* MgCdZnTe3 (space group P3m1, trigonal): SevenNet-l3i5 (machine-learned potential) bulk modulus 36 GPa